crystal; space group; case; theory; remark; effective mass of electrons [mₑ]
Cu2ZnSnO4; P-1; P-1 order; BLYP; -; 0.45
aluminum orthotantalate; P1; lattice parameters set to GaTaO₄ values; DFT (PBEsol); doubtful; 1.60
ordered Si₀.₅Ge₀.₅; P-6m2; (10-10) biaxial strain, ε = +1.5%; TASK; -; 0.33
sodium metaniobate; Pm-3m; at 4 GPa; r2SCAN meta-GGA; doubtful; 0.42
CsY₂TlTe₄; P-6m2; -; HSE06 hybrid DFT; -; 0.52
hexagonal dilithium peroxide; P6₃/mmc; +1.5% uniaxial deformation along [1-100], cell otherwise fixed; AM05; -; 0.89
C₁₀H₁₈Br₂N₄Te₂Sn; P-1; -; rVV10; -; 1.95
wurtzite-derived Zn₂PN₃; -; under uniaxial strain of -2.4% in the [100] direction; HSE06 hybrid DFT; -; 0.35